crystal & symmetry & case & experiment & method & remark & result \\
\hline
Cr4 Si5 Zr2 & Ibam & - & - & r2SCAN & - & ρ 5.70 g/cm³; energy above the lowest-energy combination of other phases 18 meV/atom; E$_{coh}$ 4.91 eV/atom; DOS at the Fermi level 0.47 per eV per atom \\
Cr1 S4 Zn2 & Pnnm & - & - & r²SCAN+rVV10 & - & atomic volume 18.0 Å³ per atom \\
Co1 Cr6 Ga3 & P4/mmm & - & - & BEEF-vdW & - & ΔH$_f$ -0.01 eV/atom \\
Mo1 Ni2 Se5 & P-3 & - & - & r²SCAN+rVV10 & - & ρ 6.71 g/cm³; energy above the lowest-energy combination of other phases 54 meV/atom; E$_{coh}$ 4.13 eV/atom; DOS at the Fermi level 0.24 per eV per atom \\
orthorhombic perovskite SrTcO$_3$ & Pnma & double counting: following, bands: r2scan, kelvin: 600 & - & r²SCAN+DMFT at 600 K, paramagnetic & - & largest PM-state long-lived site magnetic moment along one axis calculated with DMFT 2.47 Bohr magnetons; maximum root-mean-square z component of the instantaneous local moment in DMFT 2.73 Bohr magnetons \\
Ba2 In1 Sc1 Se5 & Cmc2$_1$ & - & - & r2SCAN & - & ΔH$_f$ -1.85 eV/atom \\
Po1 Se3 Sn4 & Pm-3m & - & - & r²SCAN+rVV10 & - & ΔH$_f$ -0.31 eV/atom \\
Cu1 Ni1 Pd1 & I4mm & - & - & r2SCAN & - & ΔH$_f$ 0.03 eV/atom \\
Bi3 Cu3 Si2 & P6$_3$/mmc & - & - & r²SCAN+rVV10 & - & atomic volume 20.2 Å³ per atom \\
Hf1 Mn1 Sc2 Se6 & P31c & - & - & r²SCAN+rVV10 & - & calculated E$_g$ (direct) 1.43 eV \\
F7 Mg1 Na1 Si1 & Imma & - & - & r2SCAN & - & ΔH$_f$ -3.50 eV/atom \\
BaLaTiNbO6 & P-43m & - & - & r2SCAN & - & calculated E$_g$ 0.00 eV \\
B4 F16 Li1 Rb3 & Pm & - & - & r2SCAN & - & ρ 2.86 g/cm³; energy above the lowest-energy combination of other phases 23 meV/atom; E$_{coh}$ 4.99 eV/atom \\
MgScN & P42/mmc & - & - & r2SCAN & - & ΔH$_f$ -1.18 eV/atom \\
B1 Fe1 Ni1 & Pnma & - & - & r2SCAN & - & ΔH$_f$ -0.26 eV/atom \\
K2GeSiB6 & R3m & (11-20) surface & - & r2SCAN & - & WF 3.74 eV \\
Ti1 U1 & P6/mmm & (10-14)-oriented surface & - & r2SCAN & - & WF 3.70 eV \\
ScF3 & P-62c & - & ScF3 (Pm-3m): cohesive energy = 5.86 eV per atom (heats of formation); ScF3 (rhombohedral): density = 2.5 g/cm³ & r2SCAN & - & ρ 2.40 g/cm³; energy above the lowest-energy combination of other phases 133 meV/atom; E$_{coh}$ 5.79 eV/atom \\
Nb2PdSn2 & P4/mbm & - & - & a learned potential, on a structure that the potential relaxed and DFT didn't & - & V$_{MLIP}$ (MLIP-relaxed geometry, not DFT-relaxed) 19.07 Å³ per atom; formation energy from a machine-learning potential on its own relaxed structure without DFT relaxation -0.051 eV/atom; MLIP energy above competing phases (MLIP-relaxed structure, no DFT relaxation) 348 meV/atom \\
C1 Ge2 & C222 & - & - & r2SCAN & - & atomic volume 18.8 Å³ per atom \\
Ac1 Rh1 S3 & Pnma & - & - & r²SCAN+rVV10 & - & net spin moment 0.00 Bohr magnetons per atom \\
V2MoSe6 & P63/mmc & - & - & vdW-DF-cx & the magnetic order is undecided & net spin moment 0.11 Bohr magnetons per atom \\
Ca2 O6 Pd1 Zr1 & P2$_1$/c & - & - & r2SCAN & - & atomic volume 12.2 Å³ per atom \\
Ba1 S5 Sr1 Y2 & Pbam & - & - & r2SCAN & - & ΔH$_f$ -2.43 eV/atom \\
Al2 O5 Si1 & Cmc2$_1$ & (100)-oriented surface & - & r2SCAN & - & E$_{surf}$ 1.51 J m⁻² \\
N2 Ta3 & Pbcn & - & - & r2SCAN & - & ρ 15.40 g/cm³; energy above the lowest-energy combination of other phases 324 meV/atom; E$_{coh}$ 7.53 eV/atom; DOS at the Fermi level 0.35 per eV per atom \\
Li1 O4 V2 & Imma & - & - & r²SCAN+U & - & G 65 GPa; Young's modulus (Y) 167 GPa \\
orthorhombic SrCuO$_2$ & - & - & - & DFT (HSE06) & - & HSE06 starting-point band gap for G0W0 3.33 eV \\
Gd2 O5 Zn2 & C222$_1$ & - & - & r2SCAN & - & ρ 6.74 g/cm³; energy above the lowest-energy combination of other phases 156 meV/atom; E$_{coh}$ 5.44 eV/atom \\
Ba1 Ca1 O5 Pd2 & P2$_1$ & - & - & r2SCAN & - & calculated E$_g$ 0.68 eV \\
As2 Ga3 Sb1 & Cc & - & - & r²SCAN+rVV10 & - & atomic volume 24.3 Å³ per atom \\
B1 Co1 Ga1 & Pmma & - & - & r2SCAN & - & atomic volume 11.0 Å³ per atom \\